{"compound": "antimony trisulfide", "space_group": "Pnma", "method": "MPB, on r2SCAN with the gap of HSE06", "remark": "the shortest wavelength that was tried", "shortest wavelength with anomalous dispersion in a waveguide [nm]": 819}
{"compound": "NiAl2", "space_group": "Fm-3m", "method": "r2SCAN", "volume [Å^3/atom]": 14.9}
{"compound": "SrGaGe", "space_group": "P63/mmc", "system": "(10-14) surface", "method": "r2SCAN", "E_vac − EF [eV]": 3.45}
{"compound": "LaMg2Ni9", "space_group": "R-3m", "method": "PBEsol, Reuss's bound at 300 K", "bulk modulus in the Reuss approximation at 300 K calculated with the PBEsol functional [GPa]": 138.8}
{"compound": "Sc5S2", "space_group": "C2/c", "method": "r2SCAN", "total magnetic moment per atom [μB per atom]": 0.00}
{"compound": "Bi2Mg4O9", "space_group": "P-3c1", "system": "temperature: 300, grain: 20", "method": "PBEsol", "lattice thermal conductivity along the most conductive direction at 300 K from the Boltzmann transport equation with PBEsol [W/(m·K)]": 8.43, "average lattice thermal conductivity of the isotopically pure crystal at 300 K (BTE, PBEsol) [W/(m·K)]": 7.47, "four-phonon scattering fraction for heat-carrying phonons at 300 K (BTE, PBEsol) [%]": 2.9, "phonon mean free path at 50% cumulative lattice thermal conductivity at 300 K (BTE, PBEsol) [nm]": 87.8, "PBEsol lattice thermal conductivity κa at T = 300 K from the Peierls–Boltzmann equation [W/(m·K)]": 6.90, "lattice thermal conductivity along the b axis at 300 K from the Boltzmann transport equation with PBEsol [W/(m·K)]": 6.90}
{"compound": "SrCaSn (210)", "space_group": "Pnma", "method": "r2SCAN+rVV10", "E_surf [J/m^2]": 0.82}
{"compound": "Sm2Cu2Cd", "space_group": "P4/mbm", "method": "r2SCAN", "electrical resistivity due to phonon scattering at 300 K in the direction of highest conductivity (r²SCAN plus any spin-orbit coupling correction) [uOhm cm]": 48.24}
{"compound": "PaRhAl5 (001)", "space_group": "P4/mmm", "method": "r2SCAN", "E_surf [J/m^2]": 1.63}
{"compound": "BiInSe", "space_group": "Pnma", "method": "r2SCAN with spin-orbit coupling", "energy gap at the r²SCAN level with spin–orbit interaction [eV]": 0.40}
{"compound": "Th2Mn2C3", "space_group": "C2/m", "method": "r2SCAN", "crystal density [g/cm3]": 9.73, "energy above the convex hull of competing phases [meV atom⁻¹]": 74, "cohesive energy (E_coh) [eV per atom]": 6.15, "electronic density of states at the Fermi level N(EF) [per eV per atom]": 0.35}
{"compound": "Pb3GeO5 (101)", "space_group": "P21", "method": "r2SCAN", "E_surf [J/m^2]": 0.31}
{"compound": "CuPdS2", "space_group": "P21/c", "method": "r2SCAN", "shear modulus [GPa]": 29, "elastic modulus [GPa]": 78}
{"compound": "ScGaO3", "space_group": "C2/m", "method": "r2SCAN with independent particles and HSE06's gap", "Abbe number (νd)": 42.7, "difference in optical absorption threshold between polarizations [eV]": 0.38, "independent-particle electronic dielectric constant": 3.56, "maximum theoretical power conversion efficiency (PCE) of a solar absorber layer 500 nm thick [%]": 0.0, "optical absorption coefficient α at 589 nm [per μm]": 0.00}
{"compound": "HfZr2N4", "space_group": "Cmcm", "method": "r2SCAN with independent particles and HSE06's gap", "independent-particle electronic dielectric constant": 9.96, "maximum theoretical power conversion efficiency (PCE) of a solar absorber layer 500 nm thick [%]": 12.7, "optical absorption coefficient α at 589 nm [per μm]": 19.63}
{"compound": "Hf2CuGa3", "space_group": "Cm", "method": "r2SCAN, from the optical spectrum", "intraband plasma energy ħω_p [eV]": 3.70}